Calculated properties

Q: What does PBEsol give for CrZn3 (I4/mmm) (spins alternating (100) planes)?
A: The net magnetization is 0.00 Bohr magnetons per atom.

Q: What does HSEsol give for V2GaC (P63/mmc) (-1.2% biaxial strain in the (10-10) plane)?
A: The density of electronic states g(E) within roughly 0.2 eV on either side of the Fermi level is 0.404 states/eV per atom, the strain energy is 4.717 meV per atom and the half-trace of the in-plane stress tensor (compression negative) is -5.711 GPa.

Q: What does PBEsol give for NiRhTe (F-43m)?
A: The density of electronic states g(E) within roughly 0.2 eV on either side of the Fermi level is 1.052 states/eV per atom, the average vF is 3.902 10⁵ m/s, the elastic modulus C11 is 147.6 GPa, the elastic modulus C12 is 152.7 GPa and the elastic modulus C44 is -6.52 GPa.

Task: estimate the MVS result for Ni3Co4 (I4/mmm).
Answer: net magnetization 1.38 Bohr magnetons per atom

Task: estimate the SOGGA11 result for Rb2CdGeSe4 (I-4) (+4.5% shear strain between [100] and [001]).
Answer: harmonic mean of the directional hole effective masses 1.487 m_0

Q: What does MACE-MPA-0 (machine-learned potential) give for Sr2ZrPdO6 (Fm-3m)?
A: The bulk modulus K is 138 GPa.

Q: What does SevenNet-0 (machine-learned potential) give for TiFeCoSi (F-43m)?
A: The volume is 11.7 Å3/atom.

Task: estimate the r2SCAN result for TiPtAl2 (P21/m).
Answer: formation energy -0.74 eV/atom

Q: What does DD-RSH-CAM give for Bi3O4Cl (P4/mmm)?
A: The calculated lowest direct bandgap is 2.972 eV.

Task: estimate the PET-OMat-S (machine-learned potential) result for In4NAs2Sb (R3m).
Answer: volume 27.6 Å3/atom

Q: What does r2SCAN give for Si4CSn3 (Pmm2) (+2% biaxial strain in the (001) plane, other dimensions held)?
A: The avg. NN distance rNN is 2.284 Å, the shortest center-to-vertex distance in the Si coordination polyhedron is 1.933 Å and the first-shell Si bond distance (max.) is 2.576 Å.

Task: estimate the r2SCAN result for CoNi2Al8 (P-1).
Answer: ρ_calc 3.983 g/cc, avg. NN distance rNN 2.382 Å, a 3.964 Å, lattice constant b 6.236 Å, lattice parameter c 7.247 Å and average distance from the Al site to its first coordination shell 2.472 Å

Task: estimate the vdW-DF3-opt1 result for Cs2TeCl4I2 (I4/m).
Answer: elastic modulus C33 18.41 GPa, elastic modulus C44 9.65 GPa, ν_VRH 0.312, polycrystalline longitudinal sound velocity 2.471 km/s, polycrystalline transverse sound velocity 1.292 km/s and Debye temperature from elastic constants 131.9 K

Q: What does HSE06 give for tetragonal YC2 (I4/mmm) (-1% uniaxial strain along [110])?
A: The density of electronic states g(E) within roughly 0.2 eV on either side of the Fermi level is 0.217 states/eV per atom, the average vF is 10.65 10⁵ m/s, the strain energy is 0.957 meV per atom and the longitudinal stress in uniaxial tension (+) or compression (−) is -2.271 GPa.

Q: What does PET-MAD-S 1.6 (machine-learned potential) give for Au2CdGeS4 (Pmn21) (remark: without LO-TO splitting)?
A: The highest phonon wavenumber at q = 0 (without LO–TO splitting) is 377 1/cm.

Task: estimate the r²SCAN+rVV10 result for PbAl2SnO6 (Amm2).
Answer: calculated Eg 1.73 eV